Computed values

Q: What does r²SCAN give for Sc6PdCu5 (Cmmm) (remark: metallic, and in good metals electrons carry most of the heat)?
A: The B/G ratio is 2.33, the longitudinal wave speed cL is 5.29 km/s, the S-wave velocity VS is 2.76 km/s, the average sound velocity is 3.09 km/s, the Debye temp. is 357 K and the minimal lattice thermal conductivity (k_min) is 0.91 W/(m K).

Q: What does r2SCAN+rVV10 give for AuIrTe2 (R-3m)?
A: The B/G ratio is 3.82, the longitudinal wave speed cL is 3.52 km/s, the S-wave velocity VS is 1.55 km/s, the average sound velocity is 1.75 km/s, the Debye temp. is 174 K and the minimal lattice thermal conductivity (k_min) is 0.41 W/(m K).